First-principles data

Calculations on one impact of a neutral 50 eV Ar atom on bare Mo(110) (incident along the normal, aimed at a point 0.1 Å from the middle of the widest gap between the top atoms, on a line that passes 1.56 Å from Mo at the top and 1.72 Å from Mo at the top, slab at 0 K, depths below the host's highest atom, negative above it) with r²SCAN molecular dynamics (remark: one trajectory, not a mean) yield a gain in potential energy (at 209 fs) of 25.10 eV, a gain in potential energy (at 249.9 fs) of 24.40 eV and a gain in potential energy (at 549.7 fs) of 16.02 eV.
Calculations on interphase-boundary diffusion of Cu along coincidence-matched Rh(111)/β-Si$_3$N$_4$(0001) (lattices matched 25:3 by surface cells, in-plane rotation 30°, Si$_3$N$_4$ lattice strained to fit by 2% and 2%) with r2SCAN (remark: this method missed its lab check; an idealized interface) yield an energy of the substitutional Cu above the most stable state of Cu there of 0.00 eV, an energy of the pair of substitutional Cu and a vacancy on Rh sites above the most stable state of Cu there of 0.88 eV and an energy of the Cu interstitial or interstitialcy above the most stable state of Cu there of 0.92 eV.
With HSE06, we obtain for the N$_\text{O}$–Ti$_\text{Mg}$ pair in magnesium monoxide (charge +2, spin 1/2, about C2v symmetry, nucleus: Mg with 5 O at 2.03 to 2.17 Å and 1 N at 2.18 Å, 2.18 Å from the atom with the most spin, mean of 4 alike) a quadrupole coupling eQVzz/h of ²⁵Mg of 1.98 MHz, a field-gradient asymmetry η of 0.71, a net spin on the atom (in its Voronoi cell) of 0.012 electrons, a net p spin on the atom (in its PAW sphere) of 0.002 electrons and a net d spin on the atom (in its PAW sphere) of 0.002 electrons.
With rev-vdW-DF2, we obtain for the band of the bend of OH bonded to Si (mixed with the Si-O stretch of OH bonded to Si; motion of the slab's own bonds; the higher in wavenumber of 2 such; one mode per cell) at the reacting site after the step O-SiMe3* + [AlMe2(OiPr)]2 → O-Al2Me3(OiPr)2* + SiMe4 (earlier: SiMe3(NMe2) binds at O-H and loses NMe2 as HNMe2) on α-cristobalite SiO2(101) with 4.9 single silanols per nm² (1.6 nm² cell) (remark: not checked against measurements; the product may have lower forms) an infrared intensity (per cell, field normal to the surface) of 12 km/mol.
With r²SCAN with HSE06 band edges, we obtain for the point defect P$_\text{O}$ in magnesium aluminium oxide spinel (optimal growth conditions for doping, P at -0.18 eV and O at -4.73 eV on a chemical-potential scale where the pure elements are 0) (remark: an unsure finite-size correction; not checked against measurements) a formation energy with Fermi level at valence band top (charge +3) of -3.47 eV.
With r²SCAN ΔSCF, we obtain for a Ga atom (with a share of the trapped electrons; neighbours O at 1.84, 1.96 and 2.15 Å; nearest metal In at 2.84 Å; 1.49 Å from the defect) at an O vacancy (charge 0; the missing O was bonded to 1 In and 2 Ga; nearest metals Ga at 1.5 Å, In at 1.9 Å, Ga at 2.4 Å, Ga at 3.3 Å and Ga at 3.7 Å) in amorphous mixed oxide of indium, gallium and zinc in the atomic proportions 2:3:1 (remark: not checked against measurements; a learned potential made the glass) a core-level Ga 2p binding-energy shift (relative to its element's mean in the defect-free film) of -0.59 eV.
With B3LYP-D4/C-PCM, we obtain for aqueous SiF3-NHSi(NH2)3 (before any attack on the bond shown by the dash) a Si-N distance (bond to the leaving group) of 1.663 Å.
With LC-ωPBE-D3(BJ)/SMD//B3LYP-D4, we obtain for the step [SiF$_3$(SiH$_2$BH$_3$)]⁻ + CH$_3$C(O)OOH → [SiF$_3$(OSiH$_2$BH$_3$)]⁻ + CH$_3$COOH in aqueous medium (1 M in pure H2O, no dissociation, no explicit solvent waters) (remark: checked against only a few measurements) a Gibbs energy of reaction at 25 °C of -520.0 kJ/mol.
Calculations on one Pb atom on free-standing pristine monolayer InSe with HSE06+rVV10 on r²SCAN+rVV10 geometries (remark: the same calculation in r2SCAN+rVV10 missed its lab check) yield an energy relative to the free atom (at the transition state for passing through) of 0.22 eV.
Calculations on the etch step CF4(g) → CF3 (on 1 O) + F (on 1 Sn) (CF4 breaking its C-F bond) on pristine (110) facet of rutile-phase SnO$_2$ (1.29 nm² slab model) with RPBE//r²SCAN+rVV10 (remark: not checked against measurements; sensitive to the slab's thickness) yield an activation barrier (from the adsorbed state) of 1.94 eV, a transition-state energy (relative to the separated reactants) of 2.14 eV, a reverse barrier of 3.06 eV and an overall barrier (largest rise from any state to a later one) of 2.14 eV.
Calculations on the reaction MoH2Cp2* → MoH2(Cp)* + (Cp)* on Si-terminated tetragonal MoSi2(112) precovered with 3.0 (Cp) per nm² (1.65 nm² cell) with optB88-vdW//rev-vdW-DF2 (remark: the same calculation in rev-vdW-DF2 missed its lab check on clean surfaces' barriers; the saddle has no imaginary mode on a rigid slab; the search may have missed a lower arrangement of the layer; a lower path may have been missed; DFT didn't follow the whole path) yield an activation barrier from the adsorbed reactant of 1.89 eV and an energy of the transition state relative to the gas-phase reactant of 0.72 eV.
Calculations on anatase TiO2 with 1 Al for Ti and 1 V for Ti in 16 formula units (lowest arrangement found, stress-free, space group Pm) with r²SCAN+rVV10 (remark: not checked against measurements) yield a largest displacement of O from its ideal site of 0.14 Å.
With r2SCAN, we obtain for a Zn atom (bonded to 5 O; to 4 O without the defect; 3.95 Å from the defect) at an O vacancy holding two H (charge 0; as two H on metals; the missing O was bonded to 1 In and 3 Zn; nearest metals In at 2.0 Å, Zn at 2.1 Å, Zn at 2.1 Å, Zn at 2.3 Å and In at 3.3 Å) in a-InZnO (In:Zn = 1:3) (remark: not checked against measurements; a learned potential made the glass; with the core hole its sign may differ) an initial-state Zn 1s binding-energy shift (relative to its element's mean in the defect-free film) of -0.26 eV and an initial-state Zn 1s binding-energy shift (relative to the same atom without the defect) of -0.08 eV.
Calculations on the reaction Ni(iPr-amd)2(g) + 2 Al(CH3)2Cl(g) + 1/2 H2(g) → NiAl(s) + Al(CH3)Cl2(g) + 2 CH3CH(CH3)NC(CH3)NC(CH3)CH3(g) + 3 CH4(g) (iPr-amd: N,N'-diisopropylacetamidinate) with RPBE//rev-vdW-DF2 (remark: this method missed its lab check, putting depositions too far uphill) yield an electronic reaction energy of -3.11 eV, a reaction free energy with each gas at 1 bar (200 °C) of -4.84 eV, a reaction free energy with each gas at 1 bar (300 °C) of -5.18 eV and a reaction free energy with each gas at 1 bar (400 °C) of -5.51 eV.
Calculations on the metal atom (of those within 4 Å) whose 1s level changes most at interstitial H (charge +1) in a-InZnO (In:Zn = 5:1) with LAK ΔSCF on r²SCAN geometries (remark: not checked against measurements; a learned potential made the glass; some sites include a lasting rearrangement of the glass) yield a scatter (1σ) of the core-level In 3d binding-energy shift (over 21 sites where that is In) of 0.23 eV and a scatter (1σ) of the core-level Zn 2p binding-energy shift (over 7 sites where that is Zn) of 0.39 eV.
With r2SCAN, we obtain for gallium(III) antimonide in F$\bar{4}$3m, No. 216 ((001)[100] shear loading, all other σ$_{ij}$ = 0) (remark: this method missed its lab check) an ideal shear strength (first peak of the true stress) of 7.80 GPa and a ratio of the ideal strength to the shear modulus of 0.180.